## bare NiAl(110), Cl atom (bonded to W) of intact adsorbed WCl6, coverage 1.08 per nm²
PBEsol ΔSCF on r2SCAN+rVV10 geometries results
remark: its lab check passed, but had no case like this; partly dissociated, with a bond stretched by over 18%; may be in another magnetic state; at best metastable, as a reacted form is lower; a charge-transfer final state, so the main line may lie higher
Cl 2p3/2 core-level binding energy relative to EF (calibrated against one experimental peak): 197.62 eV

## amorphous oxide with a metal composition of In:Ga:Zn = 2:3:1, O atom (bonded to 2 In and 1 Ga; 2.51 Å from the defect) at an O vacancy (charge +2; the missing O was bonded to 3 In and 1 Ga; nearest metals In at 2.4 Å, In at 2.4 Å, In at 2.5 Å, Ga at 2.6 Å and Ga at 2.6 Å)
r²SCAN results
remark: such values missed their lab check; a learned potential made the glass; includes a lasting rearrangement of the glass
¹⁷O C_Q: 4.96 MHz
quadrupole asymmetry parameter η: 0.37

## zinc-blende AsGa [#216], Te replacing As next to a missing As atom (Te_As–v_As), total spin moment of 0 μB in the +2 charge state and 1 μB in the +1 charge state
HISS results
remark: one charge is never the lowest (negative U); such values missed their lab check
Franck–Condon energy EFC in final charge state +2, from the ground-state geometry of initial charge state +1: 0.50 eV
electron–phonon coupling strength (Huang–Rhys factor) in charge state +2, from the geometry of charge state +1: 39
effective mode energy in charge state +2, one-dimensional +2/+1 configuration coordinate: 13 meV
Franck–Condon energy EFC in final charge state +1, from the ground-state geometry of initial charge state +2: 0.48 eV
electron–phonon coupling strength (Huang–Rhys factor) in charge state +1, from the geometry of charge state +2: 36
effective mode energy in charge state +1, one-dimensional +2/+1 configuration coordinate: 13 meV

## CCHCHCHCHC(ads) → CCHCHCCHC(ads) + H(ads) on RuAl(110) with mixed Al/Ru termination
harmonic transition-state theory on optB88-vdW//rev-vdW-DF2 results
remark: the same calculation in rev-vdW-DF2 missed its lab check on barriers
lg(k_fwd/s⁻¹) at 200 °C: 7.2
lg(k_fwd/s⁻¹) at 300 °C: 8.3
lg(k_fwd/s⁻¹) at 400 °C: 9.1
log10 of the reverse rate constant in s⁻¹ at 300 °C, per site at unit coverages: 7.9